1. NbV2Rh3 in P4/mmm: HSE06 hybrid DFT average DOS within approximately ±0.2 eV of the Fermi level 0.853 states/eV per atom